rubidium niobium oxide Rb3NbO8 [I-42m, #121] / r²SCAN / calculated minimum direct band gap: 3.484 eV